{"compound": "CsRbH2Br3Cl", "space_group": "C2", "method": "r2SCAN", "mean electron mass [electron masses]": 0.39}
{"compound": "(1 0 1) Cu1 Nb5 surface", "space_group": "P4/mmm", "system": "film thickness 12.4 Å", "method": "LDA", "remark": "doubtful: it includes the strain energy of another functional's geometry", "surface energy [J/m²]": 2.86}
{"compound": "Bi2 Ga1 Ti3 Zr3", "space_group": "P-62m", "method": "rSCAN", "energy of formation [eV per atom]": -0.50}
{"compound": "(10-10) Ni4 Si2 Zr3 surface", "space_group": "P-62m", "system": "film thickness 5.4 Å", "method": "PET-OMat-S (machine-learned potential)", "surface energy [J/m²]": 2.07}
{"compound": "Co1 Mo1 Nb1 Ti1", "space_group": "F-43m", "method": "r2SCAN", "lattice constant a [Å]": 6.213}
{"compound": "(1 0 0) Pd2 Pr1 Si2 surface", "space_group": "I4/mmm", "system": "film thickness 4.1 Å", "method": "PBEsol", "remark": "not the ground state", "work function [eV]": 4.10}
{"compound": "F4 Nb1 O1 Tl1", "space_group": "C2", "system": "Zr_Nb, site fraction 1/4", "method": "PBEsol", "lattice constant a [Å]": 11.87, "lattice constant b [Å]": 3.952, "lattice constant c [Å]": 7.579, "mean distance from the doped site to its 6 nearest neighbours [Å]": 2.043, "change in volume per atom [%]": -4.146}
{"compound": "L21 TaCo₂Al", "system": "As_Co, site fraction 1/16", "method": "PBEsol", "density of states within about 0.4 eV of the Fermi level [states/eV per atom]": 0.648, "spin polarisation near the Fermi level [%]": -20.97, "net spin moment of the cell [μB]": 13.61, "largest spin moment on one atom [μB]": 1.001}
{"compound": "Cd4SSe2Te", "space_group": "R3m", "system": "neutral F interstitial, 48-atom cell, from the pure elements", "method": "SevenNet-l3i5+D3(BJ) (machine-learned potential)", "defect formation energy [eV]": -2.34}
{"compound": "Ca1 In2 O4", "space_group": "Cmcm", "method": "evGW@r2SCAN", "computed band gap [eV]": 3.71, "experimental value": "Ca1 In2 O4 (Pnma): band gap = 3.2 eV (powder, approximate, RuO2-loaded photocatalyst)"}
{"compound": "Ca2 Pd3 Si1", "space_group": "R-3m", "method": "r2SCAN", "density of states within about 0.4 eV of the Fermi level [states/eV per atom]": 0.343}
{"compound": "(1 1 0) Nb1 Ni1 Sn1 surface", "space_group": "F-43m", "system": "film thickness 10.5 Å", "method": "r2SCAN+rVV10", "density of states within about 0.2 eV of the Fermi level [states/eV per atom]": 0.436}
{"compound": "Ag1 F1 O1", "space_group": "C2/m", "method": "r2SCAN+D3(BJ)", "energy of formation [eV per atom]": -0.62}
{"compound": "Mo1 Re1 S3 Te1", "space_group": "Pmn2₁", "system": "freestanding sheet, 4-layer", "method": "MS-B86bl", "remark": "doubtful", "work function [eV]": 4.25}
{"compound": "Ca2 Pd1 Pt3 Si4", "space_group": "C222", "system": "Ge_Si (site 2 of 3), site fraction 1/12", "method": "PBEsol", "substitution energy [eV]": 0.48}
{"compound": "O2 Si1", "space_group": "P-1", "system": "Be_Si (site 1 of 2), site fraction 1/12", "method": "MS0", "net spin moment of the cell [μB]": 2, "largest spin moment on one atom [μB]": 0.406}
{"compound": "Ag1 Al1 In4 Te8", "space_group": "P-42m", "method": "PBEsol", "shear modulus (Hill average) [GPa]": 13.94, "Young's modulus (Hill average) [GPa]": 35.72, "elastic constant C11 [GPa]": 40.29, "elastic constant C12 [GPa]": 22.21}
{"compound": "Hf3MoC2Si2", "space_group": "P3m1", "system": "neutral Si vacancy (next to 3 Hf and 3 Mo), 32-atom cell", "method": "r2SCAN+D3(BJ)+SOC", "density of states within about 0.4 eV of the Fermi level [states/eV per atom]": 0.349}
{"compound": "Mn1 Pd3 Pt4", "space_group": "C2/m", "system": "Fe_Pd (next to 4 Mn and 8 Pt), site fraction 1/12", "method": "HSE06", "density of states within about 0.4 eV of the Fermi level [states/eV per atom]": 0.545, "spin polarisation near the Fermi level [%]": -19.51, "net spin moment of the cell [μB]": 29.6, "largest spin moment on one atom [μB]": 4.269}
{"compound": "Fe4 Sc1 Si2", "space_group": "P4₂/mnm", "method": "HISS", "density of states within about 0.4 eV of the Fermi level [states/eV per atom]": 0.353, "spin polarisation near the Fermi level [%]": -16.82, "largest spin moment on one atom [μB]": 2.850}
{"compound": "(1 1 0) LiC₂HO₂ surface", "space_group": "P-1", "system": "film thickness 8.9 Å", "method": "HSE06", "computed band gap [eV]": 4.61}
{"compound": "TaMnIrRh", "space_group": "I-4m2", "system": "Co substituting for Mn, 1 in 8", "method": "PBEsol", "lattice constant a [Å]": 3.907, "lattice constant c [Å]": 7.427, "mean distance from the doped site to its 12 nearest neighbours [Å]": 2.692, "change in volume per atom [%]": -0.148}
{"compound": "Ag1 La1 O1 Se1", "space_group": "P4/nmm", "system": "Cd_Ag, site fraction 1/8", "method": "PBEsol", "substitution energy [eV]": 0.77}
{"compound": "Hg1 Se1", "space_group": "Cm", "method": "SOGGA11-X", "computed band gap [eV]": 1.34, "experimental value": "Hg1 Se1 (F-43m): band gap = 0.0 eV (zero-gap material)"}
{"compound": "MgLaCu2Al", "space_group": "I-4m2", "system": "Ba substituting for La, 1 in 5", "method": "HISS", "density of states within about 0.4 eV of the Fermi level [states/eV per atom]": 0.585}
{"compound": "TlGaO2", "space_group": "C2/m", "method": "HSE06", "computed widest gap near the Fermi level [eV]": 3.099, "computed gap between filled and empty levels [eV]": 3.099}
{"compound": "Al6 As1 Sb5", "space_group": "C2", "method": "PET-MAD-S 1.6 (machine-learned potential)", "elastic Debye temperature [K]": 288.6}
{"compound": "TaNbCu3Al3", "space_group": "P4mm", "method": "r2SCAN", "lattice constant a [Å]": 3.844, "lattice constant c [Å]": 7.924}
{"compound": "Pb2O3", "space_group": "R-3", "system": "Sb substituting for Pb (6-fold site), 1 in 16", "method": "HSE06", "remark": "doubtful: it includes the strain energy of another functional's geometry", "substitution energy [eV]": -1.25}
{"compound": "Nb1 Se3 Te1 W1", "space_group": "P3m1", "system": "As_Te (site 2 of 2), site fraction 1/6", "method": "rVV10", "density of states within about 0.4 eV of the Fermi level [states/eV per atom]": 0.584}
{"compound": "AlB2-type MnB2", "space_group": "P6/mmm", "system": "Se substituting for B, 1 in 16", "method": "r2SCAN", "lattice constant a [Å]": 3.074, "lattice constant c [Å]": 3.296, "mean distance from the doped site to its 3 nearest neighbours [Å]": 2.011, "change in volume per atom [%]": 14.08}
{"compound": "Cd1 Hg4 Mg1 Te8 Zn2", "space_group": "Cm", "method": "PBEsol", "volume [Å³ per atom]": 32.7}